Simulation summary

Compound  Case  Method  Remark  Result
Zn-doped GaP (F-43m, 6.25% of Ga sites substituted, 1.5×10²¹ cm⁻³)  periodic array of neutral dopants, at the undoped r2SCAN lattice, no spin-orbit coupling  r²SCAN  the same calculation in HSE06 missed its lab check  calculated Eg(charged) − Eg(neutral) for the undoped host with as many holes in jellium 0.047 eV; optical effective mass of the undoped host with the same number of holes in a jellium background 0.488 m_e; unscreened plasma energy of the undoped host at the same hole concentration with a jellium background 2.09 eV
Bi-doped ZnO (P63mc, 6.25% of Zn sites substituted, 2.6×10²¹ cm⁻³)  periodic array of neutral dopants, at the undoped r2SCAN lattice, no spin-orbit coupling  TASK on r2SCAN geometries  the same calculation in HSE06 missed its lab check  calculated Eg(charged) − Eg(neutral) for the undoped host with as many extra electrons in jellium -0.145 eV; absorption-edge upshift ΔE (undoped host + jellium, same electron concentration n) 1.833 eV; optical mass m_opt with the donors replaced by host atoms and jellium at the same free-electron count 0.556 m_e; unscreened free-carrier plasma energy of the undoped crystal with as many electrons and a uniform neutralising background 2.56 eV